Computed values

PET-OMat-S (machine-learned potential) run on tetragonal Co3FeNi3Pt (space group P4mm) finished: bulk modulus = 157 GPa
LDA run on SnS2, sheet, +0.75% biaxial strain in its plane finished: wavenumber of the lowest-lying optical phonon at the Brillouin zone centre (negative if imaginary) = 196.8 1/cm